DFT results

MgZnSiO$_4$ in Cm, No. 8
functional: LAK
hole effective mass (harmonic mean over directions): 3.149 m0

MgGa$_2$SnAs$_4$ in I$\bar{4}$2m, No. 121
functional: mTASK
hole effective mass (harmonic mean over directions): 0.199 m0

B$_8$P$_6$SbAs in Amm2, No. 38
functional: PBEsol+D3(BJ)
hole effective mass (harmonic mean over directions): 0.278 m0

Cs$_5$F$_4$Cl in C2/m, No. 12
functional: r²SCAN+SOC
remark: doubtful
hole effective mass (harmonic mean over directions): 4.953 m0

AlGaS$_2$I$_2$ in Pc, No. 7
functional: LAK
hole effective mass (harmonic mean over directions): 0.801 m0

Cu$_2$CdGeS$_3$Te in Cm, No. 8
functional: r²SCAN+SOC
hole effective mass (harmonic mean over directions): 0.318 m0

HfZr2TiS2O6 in C2
functional: SCAN
remark: doubtful
hole effective mass (harmonic mean over directions): 0.959 m0

Na$_3$AgAu$_2$C$_6$ in C2/m, No. 12
functional: MS-PBEl
hole effective mass (harmonic mean over directions): 0.988 m0
energy of mixing ΔE$_{mix}$ (reference states: NaAgC$_2$ and NaAuC$_2$, both in space group P4/mmm): -2.334 meV atom⁻¹

CsZnInP2 in C2/m
functional: GGA-PBEsol
hole effective mass (harmonic mean over directions): 0.672 m0

Sc$_2$BiSbSe$_6$ in Cm, No. 8
functional: LDA
hole effective mass (harmonic mean over directions): 0.457 m0

Ta$_2$WMoO$_{11}$ in R3m, No. 160, isolated sheet, 2-layer slab
functional: HSE06
remark: doubtful
hole effective mass (harmonic mean over directions): 1.468 m0

strontium gallate (SrGa$_2$O$_4$) in Fd$\bar{3}$m, No. 227
functional: r²SCAN+D3(BJ)-ATM
hole effective mass (harmonic mean over directions): 2.681 m0
highest phonon frequency at q = 0 for the cell used in the calculation: 718.1 1/cm

Al5P2Sb3 in I-4m2
functional: r²SCAN+rVV10+SOC
hole effective mass (harmonic mean over directions): 0.234 m0

In4Se3S in Pm
functional: r²SCAN+D3(BJ)
hole effective mass (harmonic mean over directions): 0.253 m0

Al2GaS3 in C2/m
functional: PBEsol+D3(BJ)
hole effective mass (harmonic mean over directions): 1.997 m0

3R-molybdenum ditelluride
functional: r²SCAN+rVV10
hole effective mass (harmonic mean over directions): 1.369 m0

La$_2$Ni$_2$O$_5$ in P4$_2$/m, No. 84
functional: GGA-PBEsol
remark: doubtful
hole effective mass (harmonic mean over directions): 6.416 m0

SrPO3F in P21/c
functional: r²SCAN+D3(BJ)-ATM
hole effective mass (harmonic mean over directions): 6.303 m0

Li6VSbO8 in P2
functional: GGA-PBEsol
remark: doubtful
hole effective mass (harmonic mean over directions): 1.751 m0

Zr2PtS6 in C2/m
functional: LDA
remark: doubtful
hole effective mass (harmonic mean over directions): 1.031 m0

Cs$_2$HgTe$_2$ in Ibam, No. 72
functional: GGA-PBEsol
remark: doubtful
hole effective mass (harmonic mean over directions): 1.135 m0

Mg$_3$ZnSe$_4$ in I$\bar{4}$2m, No. 121
functional: GGA-PBEsol
hole effective mass (harmonic mean over directions): 0.419 m0

RuSbAs in P21/c
functional: TM
remark: doubtful: the gap is so narrow that the bands may be inverted
hole effective mass (harmonic mean over directions): 0.531 m0

K$_2$Li$_2$ThS$_4$ in C2/m, No. 12
functional: r²SCAN
hole effective mass (harmonic mean over directions): 3.957 m0